formula	system	method	r(Rh–C) for the bond being broken [angstrom]	Mayer bond order of the scissile rhodium–carbon bond	r(H–O) for the bond being broken [angstrom]	Mayer bond order of the scissile hydrogen–oxygen bond	length of the developing rhodium–oxygen bond [angstrom]	BO_Mayer(Rh–O) of the forming bond
transition state of the gas-phase protolysis Rh(EtCp)(CO)2 + CH3CH2OH → Rh(CH3CH2O)(CO)2 + EtCpH	singlet path; EtCpH: 1-ethylcyclopentadiene	ωB97X-D3(BJ)	2.37	0.65	1.37	0.27	2.03	0.46